bare Rh(111), band of the in-plane vibration of H bonded to three Rh (the higher in wavenumber of 2 such; one mode per cell) at the reacting site after the step N2H4 → NHNH2* + H* (N2H4 dissociates at a bond to H), 1.0 nm² cell
functional: rev-vdW-DF2
remark: such values missed their lab check in r2SCAN+rVV10; the product may have lower forms
harmonic normal-mode frequency: 764 cm^-1

otherwise H-covered Si(001)-2×1 with a top layer of Ge, band of the twist of SiH2 bonded to two Ge (one mode per cell) at the reacting site before the step SiH2* → Si* + H2(g) (bridging the two atoms of one dimer (Ge and Ge)), computational cell 2.4 nm² in area
functional: PBEsol
harmonic normal-mode frequency: 527 cm^-1

low-cristobalite SiO2(101) (single-silanol coverage: 4.9 nm⁻²), band of the symmetric C-H stretch of CH3 bonded to N (2 modes per cell) at the reacting site before the step O-Hf(C5H5)(NMe2)(OH)* + H2O → O-Hf(C5H5)(OH)2* + HNMe2 (earlier: HfCp(NMe2)3 binds at O-H and loses NMe2 as HNMe2, then H2O replaces the grafted group's NMe2 with OH, releasing HNMe2), computational cell 1.6 nm² in area
functional: rev-vdW-DF2
remark: such values missed their lab check in r2SCAN+rVV10
ω_harm (intensity-weighted mean): 2866 cm^-1

hydroxylated monoclinic HfO2(001) slab carrying 7.6 bridging OH groups per square nanometer, band of the bend of OH bonded to two Hf (mixed with the antisymmetric Hf-O stretch of O bonded to three Hf; the 4th highest in wavenumber of 4 such; one mode per cell) at the reacting site before the step O-H* + (O)2HfCl2* → (O)3HfCl* + HCl (earlier: HfCl4 binds at O-H and loses Cl as HCl, then the grafted group loses Cl as HCl to another O-H; one surface proton had also moved), computational cell 1.1 nm² in area
functional: PBEsol
remark: such values missed their lab check in r2SCAN+rVV10; less sure, as it couples to atoms that were held
harmonic normal-mode frequency: 724 cm^-1

amorphous InGaZnO4 with 6.9 OH per nm², band of the O-H stretch of weakly hydrogen-bonded OH bonded to Ga and In (one mode per cell) at the reacting site before the step O-H* + O-SiH3* → (O)2SiH2* + H2 (earlier: SiH3(NiPr2) binds at O-H and loses NiPr2 as HNiPr2), 1.2 nm² cell
functional: rev-vdW-DF2
remark: such values missed their lab check in r2SCAN+rVV10; one small patch, and a learned potential made the glass
harmonic normal-mode frequency: 3545 cm^-1

bare (0001)-oriented β-Si3N4 surface, band of the umbrella of CH3 bonded to Si (2 modes per cell) at the reacting site after the step SiMe3(NMe2) → SiMe3* + NMe2*, computational cell 1.5 nm² in area
functional: PBEsol
remark: such values missed their lab check in r2SCAN+rVV10; the product may have lower forms
ω_harm (intensity-weighted mean): 1215 cm^-1

zinc-blende GaP (F-43m), O on P's site next to interstitial H, charge 0, C3v symmetry, local vibrational mode: the 2nd highest of 4, shared by the defect's O and H, 2-fold degenerate
functional: HSE06 at r2SCAN's lattice
remark: the cell may be too small
harmonic wavenumber for a supercell of 64 lattice sites with single-k-point sampling: 502 cm^-1

HfZrO4 (No. 7), Mg–N complex (Mg_Hf–N_O), polar orthorhombic phase, Hf and Zr in alternate (001) planes, charge +3, at a 3-fold site of O, C1 symmetry, local vibrational mode: the 2nd highest of 3, an asymmetric O-N-O stretch
functional: PBEsol at r2SCAN's lattice
remark: its lab check passed, but had no case like this
mode frequency (harmonic): 1241 cm^-1